calcium orthostannate (space group Pbam)
functional: HSE06 with spin-orbit coupling where it matters, at 300 K
conduction-band DOS effective mass from HSE06: 0.39 m₀

SrGeS₃ (space group P2₁/c)
functional: HSE06 with spin-orbit coupling where it matters, at 300 K
conduction-band DOS effective mass from HSE06: 1.73 m₀

wurtzite-derived Zn₂PN₃
functional: HSE06 with spin-orbit coupling where it matters, at 300 K
conduction-band DOS effective mass from HSE06: 0.34 m₀

SnGe₇Te₈ (space group R3m)
functional: HSE06 with spin-orbit coupling where it matters, at 300 K
conduction-band DOS effective mass from HSE06: 0.32 m₀